DFT results

According to r²SCAN+rVV10, SrPtCl6 [C2/c] has a ⟨V_Bader⟩(Sr) of 18.5 Å3, a ⟨V_Bader⟩(Pt) of 14.2 Å3 and a ⟨V_Bader⟩(Cl) of 27.7 Å3. At the DFT (r2SCAN) level, Ta2Ru3Zn [P4/mmm] shows a ⟨V_Bader⟩(Ta) of 12.7 Å3, a ⟨V_Bader⟩(Ru) of 17.7 Å3 and a ⟨V_Bader⟩(Zn) of 11.7 Å3. According to r²SCAN+rVV10, NaLiSn2Br6 [R3] has a ⟨V_Bader⟩(Na) of 9.1 Å3, a ⟨V_Bader⟩(Li) of 4.0 Å3, a ⟨V_Bader⟩(Sn) of 25.6 Å3 and a ⟨V_Bader⟩(Br) of 39.6 Å3. According to r²SCAN+rVV10, BaAg8Te6 [R-3] has a ⟨V_Bader⟩(Ag) of 20.2 Å3, a ⟨V_Bader⟩(Ba) of 28.5 Å3 and a ⟨V_Bader⟩(Te) of 38.7 Å3. According to DFT (r2SCAN), LaNiAl9 [P6_3/mmc] has a ⟨V_Bader⟩(La) of 23.7 Å3, a ⟨V_Bader⟩(Ni) of 29.5 Å3 and a ⟨V_Bader⟩(Al) of 15.6 Å3. According to DFT (r2SCAN), Ba3Tm4O9 [R32] has a ⟨V_Bader⟩(Ba) of 25.0 Å3, a ⟨V_Bader⟩(Tm) of 12.5 Å3 and a ⟨V_Bader⟩(O) of 15.1 Å3. According to r²SCAN+U, YbNi2F8 [C2] has a ⟨V_Bader⟩(Yb) of 12.1 Å3, a ⟨V_Bader⟩(Ni) of 8.1 Å3 and a ⟨V_Bader⟩(F) of 12.5 Å3. According to DFT (r2SCAN), W3Mo [Cmmm] has a ⟨V_Bader⟩(W) of 16.1 Å3 and a ⟨V_Bader⟩(Mo) of 15.1 Å3. According to DFT (r2SCAN), Ta3Nb2Al [Cmmm] has a ⟨V_Bader⟩(Ta) of 19.0 Å3, a ⟨V_Bader⟩(Nb) of 16.9 Å3 and a ⟨V_Bader⟩(Al) of 14.8 Å3. At the DFT (r2SCAN) level, WRhPdPt [P4mm] shows a ⟨V_Bader⟩(W) of 12.9 Å3, a ⟨V_Bader⟩(Rh) of 15.0 Å3, a ⟨V_Bader⟩(Pd) of 15.1 Å3 and a ⟨V_Bader⟩(Pt) of 16.7 Å3. According to r²SCAN+rVV10, C18H16O2 [P2_1/c] has a ⟨V_Bader⟩(C) of 9.4 Å3, a ⟨V_Bader⟩(H) of 6.3 Å3 and a ⟨V_Bader⟩(O) of 19.0 Å3. At the r²SCAN+rVV10 level, (NH4)2Mg3(SO4)3(OH)2·2H2O [Cmc2_1] shows a ⟨V_Bader⟩(N) of 14.2 Å3, a ⟨V_Bader⟩(H) of 2.3 Å3, a ⟨V_Bader⟩(Mg) of 4.7 Å3, a ⟨V_Bader⟩(S) of 3.3 Å3 and a ⟨V_Bader⟩(O) of 15.2 Å3. At the DFT (r2SCAN) level, monoclinic Zn3(BO3)2 shows a ⟨V_Bader⟩(Zn) of 10.5 Å3, a ⟨V_Bader⟩(B) of 1.5 Å3 and a ⟨V_Bader⟩(O) of 14.6 Å3. According to r²SCAN+U, CsNiPdF6 [C2] has a ⟨V_Bader⟩(Cs) of 36.7 Å3, a ⟨V_Bader⟩(Ni) of 9.0 Å3, a ⟨V_Bader⟩(Pd) of 12.6 Å3 and a ⟨V_Bader⟩(F) of 15.4 Å3. At the DFT (r2SCAN) level, Sc3MgPt4 [P4/mmm] shows a ⟨V_Bader⟩(Sc) of 9.9 Å3, a ⟨V_Bader⟩(Mg) of 5.5 Å3 and a ⟨V_Bader⟩(Pt) of 25.6 Å3. According to DFT (r2SCAN), Ba2MgGa4Ge3 [P-4m2] has a ⟨V_Bader⟩(Ba) of 26.9 Å3, a ⟨V_Bader⟩(Mg) of 8.4 Å3, a ⟨V_Bader⟩(Ga) of 24.0 Å3 and a ⟨V_Bader⟩(Ge) of 25.6 Å3.